Calculated properties

r2SCAN-L gives γ-CuTi-type AgTi (remark: doubtful: the average over energy may be far from the value at the Fermi level itself, and can even change the other way) an electronic density of states near the Fermi level (within about 0.4 eV) of 0.584 states/eV per atom.